Calculated properties

substitutional Ru_Si at the coincidence-site interface of C54-structure TiSi2(001) with TiN(111) terminated by Ti, replacing Si at a distance of 1.0 Å from the interface plane, one solute per 1.38 nm², 7:19 surface-cell ratio, relative rotation 4.2°, TiN under -3.1% and -3.6% strain, lattice constants a < b < c by r²SCAN (remark: not checked against measurements; an idealized interface, with no sites tried inside the TiN; may depend strongly on the coverage; the host has moments that may be an artifact; the interface was relaxed in a higher electronic state) → segregation energy relative to a substitutional site in bulk TiSi2 (negative = favorable segregation) -1.26 eV